Cu (copper) (space group Fm-3m, cubic), Co-Cl complex formed by replacing two Cu atoms with one Co and one Cl, 108-atom host supercell by RPBE on rescaled r2SCAN geometries (remark: the same calculation in r2SCAN missed its lab check on indium's pairs in Cu and Ag) → binding energy (of the most stable configuration found, positive if they attract) 0.035 eV